First-principles data

| Crystal | System | Theory | Remark | Result |
|---|---|---|---|---|
| methylated amorphous SiO2 (a model of SiOCH), with 2.8 Si-CH3 and 1.4 OH per nm² | reaction O-H* + MoO2Br2 → O-MoO2Br* + HBr, 1.45 nm² cell, gas at 10 Pa | transition-state theory on r2SCAN+rVV10 | this method missed its lab check on sticking probabilities; one patch of a glass that a learned potential made; the slab may have a lower form | log10 of the net rate per site in s⁻¹ at 150 °C, ignoring competing reactions -2.6; log10 of the net rate per site in s⁻¹ at 250 °C, ignoring competing reactions -2.4; log10 of the net rate per site in s⁻¹ at 350 °C, ignoring competing reactions -2.2; log10 of the net rate per site in s⁻¹ at 450 °C, ignoring competing reactions -2.0 |
| Cu2O(100) with 5.6 bridging OH per nm² (a model of copper's native oxide) | reaction O-H* + MoOCl4 → O-MoOCl3* + HCl, 1.43 nm² cell, gas at 10 Pa | transition-state theory on r2SCAN+rVV10 | this method missed its lab check on sticking probabilities; a spin crossing wasn't calculated; an electron probably moves on adsorption; with estimated vibrations | log10 of the net rate per site in s⁻¹ at 150 °C, ignoring competing reactions 4.2; log10 of the net rate per site in s⁻¹ at 250 °C, ignoring competing reactions 4.2; log10 of the net rate per site in s⁻¹ at 350 °C, ignoring competing reactions 4.1; log10 of the net rate per site in s⁻¹ at 450 °C, ignoring competing reactions 4.1 |
| amorphous Al2O3 surface bearing 7.2 OH groups per nm² | reaction O-H* + Mo(NMe2)4 → O-Mo(NMe2)3* + HNMe2 (Mo(NMe2)4 = tetrakis(dimethylamido)molybdenum) at a full inhibitor layer of aniline (bound by aniline + OH* → C6H6N* + H2O; 4.5 per nm²), 1.11 nm² surface unit cell, gas-phase pressure of 10 Pa | transition-state theory on HSE06-D3(BJ)//r2SCAN+rVV10 | not checked against measurements; from a constrained structure, not a true saddle; its electronic state is in doubt; one patch of a glass that a learned potential made; other bonds change too; the final products' energy is unknown; the slab has a lower form; with estimated vibrations | log10 of the net rate per site in s⁻¹ at 150 °C, ignoring competing reactions -132.4; log10 of the net rate per site in s⁻¹ at 250 °C, ignoring competing reactions -108.1; log10 of the net rate per site in s⁻¹ at 350 °C, ignoring competing reactions -91.6 |
| amorphous Ta2O5 with 4.7 OH per nm², carrying the product of O-H* + MoO2Cl2 → O-MoO2Cl* + HCl | reaction MoO2Cl* + H2 → MoHO2* + HCl, 1.27 nm² cell, gas at 10 Pa | transition-state theory on optB88-vdW//r2SCAN+rVV10 | not checked against measurements; one patch of a glass that a learned potential made; the precursor's own reaction is doubtful; the reference surface relaxed to a lower form; the slab has a lower form | log10 of the net rate per site in s⁻¹ at 150 °C, ignoring competing reactions -14.6; log10 of the net rate per site in s⁻¹ at 250 °C, ignoring competing reactions -11.4; log10 of the net rate per site in s⁻¹ at 350 °C, ignoring competing reactions -9.2; log10 of the net rate per site in s⁻¹ at 450 °C, ignoring competing reactions -7.6 |
| surface product of MoO2Br2 + N-H* → N-MoO2Br* + HBr on a-Si3N4 with 4.3 NH2 and 4.3 NH sites per square nanometer | reaction MoO2Br* + H2 → MoHO2* + HBr, 1.16 nm² surface unit cell, gas-phase pressure of 10 Pa | transition-state theory on ωB97M-V//r2SCAN+rVV10 | not checked against measurements; its edge-sharing tetrahedra may be unusually reactive; one patch of a glass that a learned potential made; the adsorbed by-product has given its proton to another atom; the precursor's own reaction is doubtful; the slab has a lower form | log10 of the net rate per site in s⁻¹ at 150 °C, ignoring competing reactions -11.9; log10 of the net rate per site in s⁻¹ at 250 °C, ignoring competing reactions -9.2; log10 of the net rate per site in s⁻¹ at 350 °C, ignoring competing reactions -7.4; log10 of the net rate per site in s⁻¹ at 450 °C, ignoring competing reactions -6.1 |
| clean Mo(110) surface | reaction Mo(NtBu)2(NMe2)2 → Mo(NtBu)(NMe2)2* + NtBu* (Mo(NtBu)2(NMe2)2 = bis(tert-butylimido)bis(dimethylamido)molybdenum) at a full inhibitor layer of acetylacetone (enol) (bound by Hacac → C5H7O2* + ½ H2; 3.3 per nm²), less one molecule per cell,, 1.54 nm² surface unit cell, gas-phase pressure of 10 Pa | transition-state theory on optB88-vdW//r2SCAN+rVV10 | not checked against measurements; from a constrained structure, not a true saddle; its electronic state is in doubt; the final products' energy is unknown; with estimated vibrations | log10 of the net rate per site in s⁻¹ at 150 °C, ignoring competing reactions -50.3; log10 of the net rate per site in s⁻¹ at 250 °C, ignoring competing reactions -41.9; log10 of the net rate per site in s⁻¹ at 350 °C, ignoring competing reactions -36.2 |
| clean Cu(111) surface | reaction Hf(NMe2)4 → C8H23HfN4* + H* (by C-H scission; Hf(NMe2)4 = tetrakis(dimethylamido)hafnium) at a full inhibitor layer of butyl(dimethylamino)dimethylsilane (bound by SiMe2(nBu)(NMe2) → SiC8H20N* + ½ H2; 1.3 per nm²), 1.48 nm² surface unit cell, gas-phase pressure of 10 Pa | transition-state theory on r2SCAN+rVV10 | not checked against measurements; assumes that the H is carried off; with estimated vibrations | log10 of the net rate per site in s⁻¹ at 150 °C, ignoring competing reactions -11.7; log10 of the net rate per site in s⁻¹ at 250 °C, ignoring competing reactions -10.5; log10 of the net rate per site in s⁻¹ at 350 °C, ignoring competing reactions -9.7 |
| amorphous HfO2 surface bearing 6.7 OH groups per nm² | reaction O-H* + Hf(MeCp)2Me(OMe) → O-Hf(MeCp)2Me* + MeOH (Hf(MeCp)2Me(OMe) = methoxo(methyl)bis(methylcyclopentadienyl)hafnium) at a full inhibitor layer of bis(dimethylamino)dimethylsilane (bound by SiMe2(NMe2)2 + H* → SiC4H12N* + C2H7N; 1.7 per nm²), 1.19 nm² surface unit cell, gas-phase pressure of 10 Pa | transition-state theory on ωB97M-V//r2SCAN+rVV10 | not checked against measurements; a product has no bond to the surface, and might desorb; a surface atom is drawn up, over an unknown barrier; from a constrained structure, not a true saddle; one patch of a glass that a learned potential made; with estimated vibrations | log10 of the net rate per site in s⁻¹ at 150 °C, ignoring competing reactions -19.6; log10 of the net rate per site in s⁻¹ at 250 °C, ignoring competing reactions -15.8; log10 of the net rate per site in s⁻¹ at 350 °C, ignoring competing reactions -13.3 |
| AlN(0001) with 3/4 ML NH2 and 1/4 ML NH3 on the top-layer Al atoms | reaction NH2* + AcOH → OAc* + NH3 (AcOH = acetic acid), 1.00 nm² surface unit cell, gas-phase pressure of 10 Pa | transition-state theory on r2SCAN+rVV10 | this method missed its lab check on sticking probabilities; a lower path may exist; the polar slab has an unscreened field; with estimated vibrations | log10 of the net rate per site in s⁻¹ at 150 °C, ignoring competing reactions -26.3; log10 of the net rate per site in s⁻¹ at 250 °C, ignoring competing reactions -21.3; log10 of the net rate per site in s⁻¹ at 350 °C, ignoring competing reactions -17.9; log10 of the net rate per site in s⁻¹ at 450 °C, ignoring competing reactions -15.4 |
| clean W(110) surface | reaction HfI4 → HfI3* + I* at a full inhibitor layer of butanal (bound by butanal → C4H7O* + ½ H2; 4.0 per nm²), 1.48 nm² surface unit cell, gas-phase pressure of 10 Pa | transition-state theory on optB88-vdW//r2SCAN+rVV10 | not checked against measurements; from a constrained structure, not a true saddle; the inhibitors move aside, over an unknown barrier; the product can fall back, so it assumes a further step that takes 1 s; with estimated vibrations | log10 of the net rate per site in s⁻¹ at 150 °C, ignoring competing reactions -24.0; log10 of the net rate per site in s⁻¹ at 250 °C, ignoring competing reactions -20.7; log10 of the net rate per site in s⁻¹ at 350 °C, ignoring competing reactions -19.6 |
| clean Ru(0001) surface | reaction Hf(NMe2)4 → C8H23HfN4* + H* (by C-H scission; Hf(NMe2)4 = tetrakis(dimethylamido)hafnium) at a full inhibitor layer of butylphosphonic acid (bound by BuPO3H2 → PC4H10O3* + ½ H2; 5.7 per nm²), less one molecule per cell,, 1.57 nm² surface unit cell, gas-phase pressure of 10 Pa | transition-state theory on r2SCAN+rVV10 | not checked against measurements; from a constrained structure, not a true saddle; the final products' energy is unknown; the reference layer relaxed to a lower form; with estimated vibrations | log10 of the net rate per site in s⁻¹ at 150 °C, ignoring competing reactions -45.6; log10 of the net rate per site in s⁻¹ at 250 °C, ignoring competing reactions -38.1; log10 of the net rate per site in s⁻¹ at 350 °C, ignoring competing reactions -33.1 |
| clean Pt(111) surface | reaction Hf(NMe2)4 → C8H23HfN4* + H* (by C-H scission; Hf(NMe2)4 = tetrakis(dimethylamido)hafnium) at a full inhibitor layer of butanethiol (bound by BuSH → C4H9S* + ½ H2; 5.4 per nm²), less one molecule per cell,, 1.67 nm² surface unit cell, gas-phase pressure of 10 Pa | transition-state theory on optB88-vdW//r2SCAN+rVV10 | not checked against measurements; a product has no bond to the surface, and might desorb; an unconfirmed saddle; assumes that the H is carried off; with estimated vibrations | log10 of the net rate per site in s⁻¹ at 150 °C, ignoring competing reactions -14.6; log10 of the net rate per site in s⁻¹ at 250 °C, ignoring competing reactions -13.0; log10 of the net rate per site in s⁻¹ at 350 °C, ignoring competing reactions -11.9 |
| H-passivated Si(110) with a single H bonded to every outermost Si atom | reaction PCl3 → PCl2* + Cl* (opening one of the surface's Si-Si bonds), 1.25 nm² surface unit cell, gas-phase pressure of 10 Pa | transition-state theory on rev-vdW-DF2//r2SCAN+rVV10 | this method missed its lab check on sticking probabilities; the product can fall back, so it assumes a further step that takes 1 s; with estimated vibrations | log10 of the net rate per site in s⁻¹ at 150 °C, ignoring competing reactions -21.4; log10 of the net rate per site in s⁻¹ at 250 °C, ignoring competing reactions -17.3; log10 of the net rate per site in s⁻¹ at 350 °C, ignoring competing reactions -15.1; log10 of the net rate per site in s⁻¹ at 450 °C, ignoring competing reactions -14.7 |
| clean TiN(100) | reaction WF6 → WF5* + F* at a full inhibitor layer of bis(dimethylamino)dimethylsilane (bound by SiMe2(NMe2)2 → SiC4H12N* + C2H6N*; 1.1 per nm²), 1.78 nm² surface unit cell, gas-phase pressure of 10 Pa | transition-state theory on rev-vdW-DF2//r2SCAN+rVV10 | not checked against measurements; with estimated vibrations | log10 of the net rate per site in s⁻¹ at 250 °C, ignoring competing reactions 4.1; log10 of the net rate per site in s⁻¹ at 400 °C, ignoring competing reactions 4.1; log10 of the net rate per site in s⁻¹ at 550 °C, ignoring competing reactions 4.0 |
| clean TiSi2(001) with the C54 structure | reaction Mo(cht)(CO)3 → Mo(cht)(CO)2* + CO* (Mo(cht)(CO)3 = tricarbonyl(cycloheptatriene)molybdenum), 1.57 nm² surface unit cell, gas-phase pressure of 10 Pa | transition-state theory on optB88-vdW//r2SCAN+rVV10 | r2SCAN+rVV10 missed its lab check on sticking probabilities; a lower, reacted state exists; a structure isn't fully relaxed; includes a rearrangement of the surface; its electronic state is in doubt; other bonds change too; the adsorbed molecule has a nearly broken bond; the product can fall back, so it assumes a further step that takes 1 s; the slab has a lower form | log10 of the net rate per site in s⁻¹ at 150 °C, ignoring competing reactions 1.2; log10 of the net rate per site in s⁻¹ at 250 °C, ignoring competing reactions 1.1; log10 of the net rate per site in s⁻¹ at 350 °C, ignoring competing reactions 1.0; log10 of the net rate per site in s⁻¹ at 450 °C, ignoring competing reactions 0.9 |